clean Mo(100) + 1.3 N/nm², recoil ejection of Mo from the surface, surface-normal outward recoil, Er = 6.792 eV, Mo with 9 Mo-Mo / 1 Mo-N bonds to the surface, 0.60 Å below the topmost atom, lateral cell 0.79 nm², 0 K, one trajectory
functional: r2SCAN molecular dynamics
pull-back force on Mo at 15.27 fs: 2.44 eV/Å
pull-back force on Mo at 31.71 fs: 2.42 eV/Å
pull-back force on Mo at 48.55 fs: 2.39 eV/Å
pull-back force on Mo at 68.2 fs: 2.06 eV/Å
pull-back force on Mo at 93.46 fs: 1.49 eV/Å
pull-back force on Mo at 127.15 fs: 0.89 eV/Å